scalar-relativistic Hartree-Fock run on isolated neutral F–Fe atom pair, lowest-energy electronic solution found, classical scattering integral over the repulsive part of the pair potential, energy as E_CM (remark: not checked against measurements) finished: momentum-transfer cross section (at 100 eV) = 2.28 Å², momentum-transfer cross section (at 300 eV) = 1.25 Å², momentum-transfer cross section (at 1000 eV) = 0.620 Å², momentum-transfer cross section (at 3000 eV) = 0.277 Å²
scalar-relativistic Hartree-Fock run on isolated neutral Kr–Hg atom pair, lowest-energy electronic solution found, classical scattering integral over the repulsive part of the pair potential, energy as E_CM (remark: not checked against measurements) finished: momentum-transfer cross section (at 100 eV) = 5.37 Å², momentum-transfer cross section (at 300 eV) = 3.41 Å², momentum-transfer cross section (at 1000 eV) = 1.95 Å², momentum-transfer cross section (at 3000 eV) = 1.06 Å²
scalar-relativistic MP2 run on isolated neutral Se–Kr atom pair, lowest-energy electronic solution found, classical scattering integral over the repulsive part of the pair potential, energy as E_CM (remark: not checked against measurements) finished: momentum-transfer cross section (at 100 eV) = 4.52 Å², momentum-transfer cross section (at 300 eV) = 2.73 Å², momentum-transfer cross section (at 1000 eV) = 1.45 Å²
scalar-relativistic PBE0 run on isolated neutral Zn–Xe atom pair, lowest-energy electronic solution found, classical scattering integral over the repulsive part of the pair potential, energy as E_CM (remark: not checked against measurements) finished: momentum-transfer cross section (at 100 eV) = 4.65 Å², momentum-transfer cross section (at 300 eV) = 2.91 Å², momentum-transfer cross section (at 1000 eV) = 1.63 Å², momentum-transfer cross section (at 3000 eV) = 0.855 Å²
scalar-relativistic r2SCAN run on isolated neutral Ge–As atom pair, lowest-energy electronic solution found, classical scattering integral over the repulsive part of the pair potential, energy as E_CM (remark: not checked against measurements) finished: momentum-transfer cross section (at 100 eV) = 3.79 Å², momentum-transfer cross section (at 300 eV) = 2.38 Å², momentum-transfer cross section (at 1000 eV) = 1.35 Å², momentum-transfer cross section (at 3000 eV) = 0.694 Å²
scalar-relativistic PBE0 run on isolated neutral Y–Rh atom pair, lowest-energy electronic solution found, classical scattering integral over the repulsive part of the pair potential, energy as E_CM (remark: not checked against measurements) finished: momentum-transfer cross section (at 100 eV) = 4.44 Å², momentum-transfer cross section (at 300 eV) = 2.99 Å², momentum-transfer cross section (at 1000 eV) = 1.74 Å², momentum-transfer cross section (at 3000 eV) = 0.914 Å²
scalar-relativistic ωB97M-V run on isolated neutral Ne–Se atom pair, lowest-energy electronic solution found, classical scattering integral over the repulsive part of the pair potential, energy as E_CM (remark: not checked against measurements) finished: momentum-transfer cross section (at 100 eV) = 2.76 Å², momentum-transfer cross section (at 300 eV) = 1.67 Å², momentum-transfer cross section (at 1000 eV) = 0.809 Å², momentum-transfer cross section (at 3000 eV) = 0.365 Å²
scalar-relativistic CCSD(T) run on isolated neutral Na–W atom pair, lowest-energy electronic solution found, classical scattering integral over the repulsive part of the pair potential, energy as E_CM (remark: not checked against measurements; less sure, as one determinant describes the pair poorly) finished: momentum-transfer cross section (at 100 eV) = 3.63 Å², momentum-transfer cross section (at 300 eV) = 2.10 Å², momentum-transfer cross section (at 1000 eV) = 1.09 Å², momentum-transfer cross section (at 3000 eV) = 0.546 Å²
scalar-relativistic MP2 run on isolated neutral Zn–As atom pair, lowest-energy electronic solution found, classical scattering integral over the repulsive part of the pair potential, energy as E_CM (remark: not checked against measurements) finished: momentum-transfer cross section (at 100 eV) = 3.65 Å², momentum-transfer cross section (at 300 eV) = 2.33 Å²
scalar-relativistic ωB97M-V run on isolated neutral Ti–Os atom pair, lowest-energy electronic solution found, classical scattering integral over the repulsive part of the pair potential, energy as E_CM (remark: not checked against measurements) finished: momentum-transfer cross section (at 100 eV) = 3.89 Å², momentum-transfer cross section (at 300 eV) = 2.60 Å², momentum-transfer cross section (at 1000 eV) = 1.51 Å², momentum-transfer cross section (at 3000 eV) = 0.815 Å²
scalar-relativistic ωB97M-V run on isolated neutral Se–Zr atom pair, lowest-energy electronic solution found, classical scattering integral over the repulsive part of the pair potential, energy as E_CM (remark: not checked against measurements) finished: momentum-transfer cross section (at 100 eV) = 4.68 Å², momentum-transfer cross section (at 300 eV) = 2.86 Å², momentum-transfer cross section (at 1000 eV) = 1.50 Å², momentum-transfer cross section (at 3000 eV) = 0.803 Å²
scalar-relativistic ωB97M-V run on isolated neutral Al–Rb atom pair, lowest-energy electronic solution found, classical scattering integral over the repulsive part of the pair potential, energy as E_CM (remark: not checked against measurements) finished: momentum-transfer cross section (at 100 eV) = 3.92 Å², momentum-transfer cross section (at 300 eV) = 2.12 Å², momentum-transfer cross section (at 1000 eV) = 1.02 Å², momentum-transfer cross section (at 3000 eV) = 0.466 Å²